With GGA-PBE, we obtain for Ba$_2$Rh (Fm-3m) a volume of 36.1 Å³ per atom.
With VASP (PBEsol), we obtain for synthetic diamond (C) grown at 1700 °C and containing boron impurities at 10^20.38 per cm³ (remark: an upper limit) a log10 of the compensating charge per cm³ of 12.
Calculations on Cs$_2$PdAs$_2$ (Cmcm) with r2SCAN+rVV10 yield a volume of 33.1 Å³ per atom.
Calculations on Ta2AsSe2 (R3m) with r2SCAN+D4 yield a density of 9.79 g/cm³ and a states at Fermi level of 0.38 per eV per atom.
With HSE, we obtain for cubic indium oxide a computed band gap of 2.60 eV. As measured, In2O3 (Ia-3) has a band gap of 2.8 eV (indirect).
With our DFT code (PBEsol), we obtain for SiO2: α-quartz with 1 C, 2 O and 1 H added, and 1 Si removed, in charge state +1, structure 64fe17 an energy from the start of -0.38 eV.
With r2SCAN+rVV10, we obtain for fluorite-type PtSn$_2$ (Fm-3m) a density of 10.69 g/cm³, an energy above competing phases of -15 meV/atom, a cohesive energy of 4.81 eV/atom and a states at Fermi level of 0.30 per eV per atom.
Calculations on the Hg$_3$SiO$_2$F$_6$(10-11) surface (P-3m1) with HSE06, with the vacuum from r2SCAN+rVV10 yield an ionisation energy by HSE06 of 9.20 eV and an electron affinity by HSE06 at the most stable face of 5.47 eV.
Calculations on the (110) surface of Sr (Fm-3m) (another cut) with r²SCAN yield a surface energy of 0.45 J/m².
With our DFT code (PBEsol), we obtain for HfO2: monoclinic HfO2 with 2 N and 1 Si added, and 1 Hf and 1 O removed, structure c98f08 an energy from the start of -0.23 eV.
Calculations on La$_2$PaPO$_4$ (R-3m) with r²SCAN yield a net magnetic moment of 0.00 μB per atom.
With HSE, we obtain for TlAlS$_2$ (C2/c) a computed least direct gap of 2.55 eV.
Calculations on CeEuRu$_6$B$_4$ (Pmmm) with r²SCAN yield a formation energy of -0.45 eV per atom.
Calculations on Ca$_4$SiN$_4$ (P2$_1$/c) with r²SCAN yield a formation energy of -1.26 eV per atom.
Calculations on Rb$_{14}$Si$_3$O$_{13}$ (P6$_3$) with a learned potential, on a structure that the potential relaxed and DFT didn't yield a volume by a learned potential, on a structure that it relaxed and DFT didn't of 22.07 Å³ per atom, a formation energy by a learned potential, on a structure that it relaxed and DFT didn't of -2.030 eV per atom and an energy above rivals by a learned potential, on a structure that it relaxed and DFT didn't of 101 meV per atom.
Calculations on KNi$_2$MnO$_6$ (R-3) with r2SCAN+U yield a volume of 13.4 Å³ per atom.
Calculations on Zn$_2$GaSe$_3$Br (P1) with r2SCAN+rVV10 yield a formation energy of -0.82 eV per atom.
Calculations on Pt6In2Sn2B (R-3m) with r²SCAN yield a computed band gap of 0.00 eV.
With r2SCAN+rVV10, we obtain for BaSrCaPt$_3$ (Cmcm) a computed band gap of 0.00 eV.
With r²SCAN, we obtain for Ba$_3$Ca$_3$IrPt$_2$ (P-62m) a formation energy of -0.58 eV per atom.
Calculations on the AcPd$_2$Ge$_2$(103) surface (I4/mmm) with RPBE (remark: on (103), nearest to Ge) yield a barrier to splitting gaseous H2 in RPBE of 0.48 eV, a transition-state energy for splitting H2 in RPBE of 0.48 eV and an energy of H2's fragments side by side in RPBE of 0.25 eV.
Calculations on Na$_2$ZrS$_3$ (C2/m) with HSE yield a computed least direct gap of 2.83 eV.
Calculations on Si: silicon with 1 C and 3 O added, and 1 Si removed, structure 8d5508 with our DFT code (PBEsol) yield an energy from the start of -1.04 eV.
Calculations on HgS$_2$O$_7$ (C2/c) with HSE06+D3 yield a computed band gap of 4.02 eV.
With GGA-PBEsol, we obtain for ScNi$_3$Ru$_3$P$_4$ (Pm) a formation energy of -0.82 eV per atom.
Calculations on KNaMg$_2$Cl$_6$ (R3) with HSE yield a computed least direct gap of 6.32 eV.
With DFT-LDA, we obtain for Ti$_3$Nb$_2$Sn$_3$ (P6$_3$/mcm) a computed band gap of 0.00 eV.
Calculations on Y$_2$Ge$_3$Cl$_{12}$ (P-3) with HSE yield a computed least direct gap of 4.21 eV.
With r²SCAN, we obtain for a H interstitial in Y$_2$ZrNi$_2$ (R-3) a binding energy of one added H atom of 1.06 eV, a volume that one added H atom takes up of -1.7 Å³ and a change of the cell's net moment with one H atom added of 0.00 μB.
Calculations on Ti(HPO$_3$)$_2$ (P-3) with r²SCAN yield an electronic permittivity by r2SCAN of 3.53.
Calculations on Zr$_5$Ge$_3$ (P6$_3$/mcm) with r²SCAN yield a formation energy of -0.87 eV per atom.
Calculations on lithium-doped CuI with a dopant concentration of 10^15.5 cm⁻³, grown at 270 °C with anion share 0.9 and a hydrogen partial pressure of 10^0 bar with VASP (PBEsol with hybrid band edges) (remark: hydrogen from H2 or its compound with the anion, whichever gives it the lower chemical potential) yield a log10 of the holes per cm³ of 19.11, a log10 of the compensating charge per cm³ of 17.17, a log10 of the solubility per cm³ of 21.31 and a supersaturation of -0.626 eV.